{"compound": "amorphous In-Ga-Zn oxide (In:Ga:Zn = 5:1:3)", "system": "metal atom (of those within 4 Å) whose 1s level changes most at an O vacancy (charge +2)", "method": "r2SCAN ΔSCF", "remark": "not checked against measurements; a learned potential made the glass; some sites aren't minima in HSE06; some sites include a lasting rearrangement of the glass", "1-sigma scatter of the In 3d core-electron binding energy shift (ΔCEBE) across 13 sites where the atom concerned is indium [eV]": 0.29}